DFT results

Within optB88-vdW, a slab cut parallel to the (112̄0) plane of AlBN₂ (film thickness ~7 Å, plane indexed on the ordered lattice) is found to have an IP of 5.2 eV. An ultrathin sheet of GeBiSbTe₄ in R3m, #160 (layer number N = 1) was studied in DFT (r2SCAN) (remark: doubtful), where its IP equals 5.3 eV. Within PBEsol+D3, the CdSe₂O₅(001) surface in C2/c, #15 (t_film = 7.8 Å) is found to have an IP of 6.5 eV. the rhombohedral In₂O₃(0001) surface (t_film = 7.4 Å) was studied in DFT (PBE), where its IP equals 6.6 eV. When In2O3 (Ia-3) is measured, the ionisation energy is 8.15 eV. An ultrathin sheet of GeS₂ was studied in PBE+D3(BJ), where its IP equals 5.7 eV. the In₃Ga₂P₄As(112̄0) surface in R3m, #160 (t_film = 8.2 Å) was studied in DFT (PBE), where its IP equals 5.2 eV. An ultrathin sheet of Sn₂SSe₃ in Pc, #7 (thickness of 2 layers) was studied in rev-vdW-DF2 (remark: doubtful), where its IP equals 6.2 eV. Within rev-vdW-DF2, a sheet of InGaSeTe in Cm (3 layers) (remark: doubtful) is found to have an IP of 5.3 eV. Within rev-vdW-DF2, an ultrathin sheet of SnGeSSe in Pmc2₁, #26 (thickness of 3 layers) (remark: doubtful) is found to have an IP of 5.0 eV. the CaO(110) surface (t_film = 6.8 Å) was studied in PBE0@PBE, where its IP equals 5.3 eV. The (11-20) surface of MgZnO2 in R3m (8.0 Å film) was studied in AM05, where its IP equals 5.3 eV. Within DFT (PBEsol), the CaCl2-type CaBr₂(001) surface (t_film = 10.8 Å) is found to have an IP of 6.4 eV.